| Crystal | Symmetry | System | Method | Calculated Eg [eV] | lab value |
|---|---|---|---|---|---|
| ordered PtS0.5Se1.5 | P3m1 | uniaxially strained by +2.4% along [11-20], zero transverse strain | DFT (PBE) | 0.0 | - |
| thortveitite-type indium germanate | - | - | PBE0@PBE | 4.2 | band gap 4.43 eV |
| sodium orthothioborate | C2/c | - | PBEsol+D3 | 2.5 | - |
| WC-type niobium nitride | P-6m2 | -1.2% biaxial strain parallel to (10-10) | DFT (PBE) | 0.0 | unstrained NbN (δ, cubic, Fm-3m): band gap 0 eV (a metal, no gap) |
| C2 Si1 Zr1 | P63mc | - | PBE0 | 2.2 | - |
| N3 Na1 Si2 | Cmc21 | -1.6% [010] uniaxial strain | GW (G₀W₀@PBE) | 6.1 | - |
| Ge2 Pb1 Sn1 | R3m | -0.5% [0001] uniaxial strain | DFT (PBEsol) | 0.0 | - |
| Lu1 O8 Ta2 Y1 | C2 | - | HSE06@PBE | 6.0 | - |
| Bi1 C2 Ta1 | P3m1 | - | r2SCAN+rVV10 | 0.0 | - |
| rhombohedral lithium niobate | R3c | -1.5% biaxial strain parallel to (0001) | DFT-LDA | 3.5 | unstrained LiNbO3 (R3c): band gap 4.0 eV (approximate value) |
| Ta2NbMoP4 | P3m1 | - | r2SCAN meta-GGA | 0.0 | - |
| Sc2AlN3 | C2/m | - | DFT-LDA | 0.3 | - |